According to PBE+U, Ca<sub>7</sub>MnPt<sub>2</sub>O<sub>12</sub> (#155) has a maximum local spin moment of 4.580 μB.

At the r²SCAN level, Hg<sub>3</sub>SSe<sub>2</sub> (#164) (remark: doubtful) shows a ΔH<sub>f</sub> of -0.08 eV atom⁻¹.

According to Stillinger-Weber (force field), ordered Hg<sub>0.5</sub>Zn<sub>0.5</sub>Te (#115) (remark: without LO-TO splitting) has a maximum zone-center phonon frequency (no LO-TO splitting) of 260 cm^-1.

At the SevenNet-0 (machine-learned potential) level, Ba<sub>2</sub>OTe (#156) (at p = 4.5 GPa) shows a lowest optical-branch frequency at the BZ center (negative for an imaginary mode) of 26.75 cm^-1.